Calculated properties

| crystal | symmetry | case | method | result |
|---|---|---|---|---|
| KTlBr2 | P-3m1 | (11-20) surface, 9.0 Å film | PBE | ionisation energy 5.43 eV |
| Sc$_{2}$Ti$_{2}$O$_{7}$ | C2/m | - | PBEsol | V/N 13.0 Å^3/atom |